Calculated properties

Formula	Symmetry	Functional	Largest local moment [μB]	Spontaneous magnetization [T]	abs(P(EF)) [%]	Lowest energy among non-FM spin configurations, referenced to FM [meV per magnetic atom]
tetragonal YMn4Al8	I4/mmm, no. 139	PBE	1.73	0.00	0.0	-46